Calculated properties

crystal, system, method, remark, result
amorphous gallium-zinc oxide (5:1 Ga:Zn), "O atom (bonded to 2 Ga and 2 Zn; 3.51 Å from the defect) at an O vacancy (charge +2; the missing O was bonded to 3 Ga; nearest metals Ga at 2.3 Å, Ga at 2.3 Å, Ga at 2.6 Å, Ga at 2.8 Å and Ga at 3.5 Å)", LAK on r2SCAN geometries, such values missed their lab check; a learned potential made the glass, ¹⁷O QCC (C_Q) 3.60 MHz
amorphous 2:2:1 indium-gallium-zinc oxide, "O atom (bonded to 1 In and 2 Ga at 1.86 to 2.14 Å), defect-free, quenched sample 6", r²SCAN, such values missed their lab check; a learned potential made the glass, ¹⁷O QCC (C_Q) 3.36 MHz; electric field gradient asymmetry parameter 0.58
amorphous gallium-zinc oxide (1:1 Ga:Zn), "O atom (bonded to 1 Ga and 2 Zn; 2.88 Å from the defect) at an O vacancy holding one H (charge +1; as H on metal; the missing O was bonded to 2 Ga and 2 Zn; nearest metals Zn at 1.8 Å, Zn at 2.0 Å, Ga at 2.5 Å, Zn at 3.0 Å and Ga at 3.0 Å)", HSE06 on r2SCAN geometries, such values missed their lab check; a learned potential made the glass, ¹⁷O QCC (C_Q) 5.29 MHz
amorphous InGaZnO4 cooled from the melt at 3 K/ps, "O atom (bonded to 1 In, 1 Ga and 2 Zn; to 1 In, 1 Ga and 1 Zn without the defect; 3.80 Å from the defect) at an O vacancy (charge 0; the missing O was bonded to 1 In and 2 Ga; nearest metals Ga at 1.7 Å, In at 1.9 Å, Ga at 2.4 Å, In at 3.3 Å and Ga at 3.4 Å)", LAK on r2SCAN geometries, such values missed their lab check; a learned potential made the glass, ¹⁷O QCC (C_Q) -2.07 MHz
amorphous In-Zn oxide (In:Zn = 5:1), "O atom (bonded to 4 In at 2.18 to 2.26 Å), defect-free, quenched sample 1", r2SCAN with semicore states, such values missed their lab check; a learned potential made the glass, ¹⁷O QCC (C_Q) 1.54 MHz
amorphous 1:3:2 indium-gallium-zinc oxide, "O atom (bonded to 1 In, 1 Ga and 1 Zn; 2.96 Å from the defect) at an O vacancy (charge 0; the missing O was bonded to 3 Ga; nearest metals Ga at 1.4 Å, Ga at 1.7 Å, Ga at 1.9 Å, Zn at 3.5 Å and Zn at 3.5 Å)", LAK on r2SCAN geometries, such values missed their lab check; a learned potential made the glass, ¹⁷O QCC (C_Q) 4.25 MHz
amorphous indium-zinc oxide (1:2 In:Zn), "O atom (bonded to 4 Zn; 3.77 Å from the defect) at an O vacancy (charge +2; the missing O was bonded to 1 In and 3 Zn; nearest metals Zn at 2.0 Å, Zn at 2.2 Å, In at 2.4 Å, Zn at 2.7 Å and Zn at 3.3 Å)", LAK on r2SCAN geometries, such values missed their lab check; a learned potential made the glass; includes a lasting rearrangement of the glass, ¹⁷O QCC (C_Q) 2.44 MHz
amorphous 2:1:1 indium-gallium-zinc oxide, "O atom (bonded to 1 In, 1 Ga and 2 Zn at 1.81 to 2.55 Å), defect-free, quenched sample 5", r²SCAN, such values missed their lab check; a learned potential made the glass, ¹⁷O QCC (C_Q) -4.58 MHz; electric field gradient asymmetry parameter 0.79
amorphous 4:2:3 indium-gallium-zinc oxide, "O atom (bonded to 1 In, 1 Ga and 1 Zn; 1.67 Å from the defect) at interstitial H (charge -1; as a hydroxyl; nearest metals Ga at 2.4 Å, Zn at 2.6 Å, Zn at 2.8 Å, In at 2.9 Å and Ga at 3.0 Å)", HSE06 on r2SCAN geometries, "such values missed their lab check; a learned potential made the glass; metals trap two of the electrons, and in HSE06 such forms are almost never as stable as charge +1", ¹⁷O QCC (C_Q) 4.37 MHz
amorphous 3:2:1 indium-gallium-zinc oxide, "O atom (bonded to 1 In and 2 Ga; 2.85 Å from the defect) at interstitial H (charge +1; as a hydroxyl; nearest metals Ga at 2.4 Å, Ga at 2.7 Å, In at 2.8 Å, Ga at 3.1 Å and Ga at 3.4 Å)", LAK on r2SCAN geometries, such values missed their lab check; a learned potential made the glass, ¹⁷O QCC (C_Q) 5.64 MHz
amorphous In-Ga-Zn oxide (In:Ga:Zn = 1:2:1), "O atom (bonded to 1 In, 1 Ga and 1 Zn; 3.22 Å from the defect) at interstitial H (charge -1; as H on metal; nearest metals Ga at 1.6 Å, Ga at 2.4 Å, Ga at 2.7 Å, Ga at 2.8 Å and Zn at 3.4 Å)", LAK on r2SCAN geometries, such values missed their lab check; a learned potential made the glass; usually not the lowest form at this charge, ¹⁷O QCC (C_Q) 5.50 MHz
amorphous In-Ga-Zn oxide (In:Ga:Zn = 4:1:1), "O atom (bonded to 2 In and 1 Ga; to 3 In and 1 Ga without the defect; 3.72 Å from the defect) at interstitial H (charge -1; as a hydroxyl; nearest metals Ga at 2.4 Å, In at 2.6 Å, In at 2.7 Å, In at 2.8 Å and In at 3.2 Å)", r²SCAN, "such values missed their lab check; a learned potential made the glass; metals trap two of the electrons, and in HSE06 such forms are almost never as stable as charge +1; includes a lasting rearrangement of the glass", ¹⁷O QCC (C_Q) 4.84 MHz; electric field gradient asymmetry parameter 0.64
amorphous indium-zinc oxide (1:3 In:Zn), "O atom (bonded to 1 In and 3 Zn; 3.02 Å from the defect) at an O vacancy holding two H (charge +2; as one H on metal and a hydroxyl; the missing O was bonded to 2 In and 2 Zn; nearest metals Zn at 1.8 Å, Zn at 2.3 Å, In at 2.5 Å, In at 2.6 Å and Zn at 2.8 Å)", LAK on r2SCAN geometries, such values missed their lab check; a learned potential made the glass, ¹⁷O QCC (C_Q) 2.67 MHz
amorphous indium-zinc oxide (1:1 In:Zn), "O atom (bonded to 3 In and 1 Zn at 1.98 to 2.28 Å), defect-free, quenched sample 1", r²SCAN, such values missed their lab check; a learned potential made the glass, ¹⁷O QCC (C_Q) 1.80 MHz; electric field gradient asymmetry parameter 0.87
amorphous In-Ga oxide (In:Ga = 3:1), "O atom (bonded to 3 In and 1 Ga; 2.68 Å from the defect) at interstitial H (charge +1; as a hydroxyl; nearest metals In at 2.4 Å, Ga at 2.7 Å, In at 2.7 Å, In at 2.8 Å and In at 2.9 Å)", HSE06 on r2SCAN geometries, such values missed their lab check; a learned potential made the glass, ¹⁷O QCC (C_Q) -2.42 MHz
amorphous indium-zinc oxide (2:1 In:Zn), "O atom (bonded to 3 In and 1 Zn; 3.23 Å from the defect) at interstitial H (charge -1; as H on metal; nearest metals In at 1.9 Å, In at 2.1 Å, In at 3.6 Å, In at 3.7 Å and In at 3.8 Å)", LAK on r2SCAN geometries, such values missed their lab check; a learned potential made the glass; usually not the lowest form at this charge, ¹⁷O QCC (C_Q) 1.10 MHz